First-principles data

[r2SCAN+D3(BJ)] Ta₂VCu (P4₂/mmc): density of states within about 0.4 eV of the Fermi energy = 0.957 states/eV per atom, near-EF spin polarization = 15.80 %, highest spin magnetic moment among all atomic sites = 0.909 μ_B
[HSE] B₂PAs (I-42d), -1.5% uniaxial deformation along [110]: calculated band gap = 1.79 eV
[MACE-MPA-0 (machine-learned potential)] Hf3ZrSn2C2 (P3m1): bulk modulus = 166 GPa
[GGA-PBEsol] AlPt₂In (Pmm2): atomic volume = 18.2 Å^3/atom
[LDA] TaMoAsP (Imm2), constrained to the TaNbAsP lattice: calculated band gap = 0.00 eV
[AFQMC] ZnTe (F-43m): crystal binding energy relative to isolated atoms = 2.458 eV/atom; vs experiment: cohesive energy = 109 kcal/mol (ZnS type, atomization enthalpy at 298 K, thermochemical cycle)
[DD-r2SCANH] MgMnCu4Si2S8 (Pm): calculated band gap = 2.86 eV
[WC] VRh3 (Pm-3m): calculated band gap = 0.00 eV